Crystal, Symmetry, System, Functional, Remark, Formation enthalpy [eV]
Mg2PbSnSe4, Pmm2, "neutral Pb-on-Sn antisite, 32-atom cell, from the pure elements", r2SCAN+SOC, doubtful: it includes the strain energy of another functional's geometry, -0.36
Cu3AsS4, P-43m, "neutral As-on-S antisite, 32-atom cell, from the pure elements", r2SCAN+SOC, doubtful: it includes the strain energy of another functional's geometry, 1.09
ordered Hg₀.₄Zn₀.₆Te, Cm, "point defect Teᵢ[0], 30-atom cell, from the pure elements", DFT-LDA, doubtful: it includes the strain energy of another functional's geometry, 1.53
ordered SrZr₀.₅Ti₀.₅O₃, C2/m, "point defect V_O[0] (4-fold site), 30-atom cell, from the pure elements", r2SCAN+rVV10, doubtful: it includes the strain energy of another functional's geometry, 6.75